Formula, Case, Method, Remark, Log10 of the uptake rate on Mo(110) over that on SiO2 (150 °C), Log10 of the uptake rate on Mo(110) over that on SiO2 (250 °C)
bare Mo(110) versus amorphous SiO2 with 4.1 OH per nm², "initial uptake of Mo(CO)6 after the inhibitor bis(dimethylamino)dimethylsilane (100 Pa; a full layer wherever it stays), precursor at 10 Pa", transition-state theory on rev-vdW-DF2//r2SCAN+rVV10 (no better than guessing on published processes), "this method missed its lab check on sticking probabilities; first steps on ideal surfaces, not a film's selectivity; one patch of a glass that a learned potential made; the slab has a lower form; this approach missed its lab check on selectivity; uptake on Mo(110) is rough; uptake on SiO2 may be too high", 6.2, 4.7